First-principles data

- Sn<sub>2</sub>Pb<sub>2</sub>SeS<sub>3</sub> (I4/mmm): WC (remark: doubtful: it includes the strain energy of another functional's geometry) enthalpy of mixing ΔH<sub>mix</sub> from the P4/mmm end members SnPbSe<sub>2</sub> and SnPbS<sub>2</sub> 4.128 meV per atom
- SnPbSeS (I-4m2): WC (remark: doubtful: it includes the strain energy of another functional's geometry) enthalpy of mixing ΔH<sub>mix</sub> from the P4/mmm end members SnPbSe<sub>2</sub> and SnPbS<sub>2</sub> 8.654 meV per atom